When TiTcO4 (space group I4_1md, #109) (transition: Néel) is calculated with r²SCAN+U fit to orders, the mean-field T_N from exchange constants fitted to magnetic orderings is 308 K, the θCW (fit to energies of magnetic configurations) is -587 K, the magnon bandwidth from energy mapping is 58 meV and the spin-wave velocity (total-energy mapping) is 10.9 km/s.

When Cs3Li2In3Br12 (space group Pm, #6) is calculated with r²SCAN, the heat of formation is -1.47 eV per atom.

When LiCuW4O12 (space group Immm, #71) is calculated with r²SCAN, the magnetization M is 0.00 μB per atom.

In the lab, MnO2 (β, P42/mnm) shows a formation enthalpy of -520 kJ/mol (298.15 K). We ran r²SCAN+U+rVV10 on 1T-MnO2 and found that its heat of formation is -1.77 eV per atom.

We ran r²SCAN on Cr3RuO6(OH)2 (space group C2/m, #12) and found that its heat of formation is -1.81 eV per atom.

We ran r²SCAN on SrTaO2N (space group P4/mbm, #127) and found that its cell volume per atom is 13.0 Å^3/atom.

We ran r²SCAN on Cs3InH6 (space group C2/m, #12) and found that its cell volume per atom is 22.0 Å^3/atom.

We ran r²SCAN on K4Ge2Os2O11 (space group R-3m, #166) and found that its cell volume per atom is 13.6 Å^3/atom.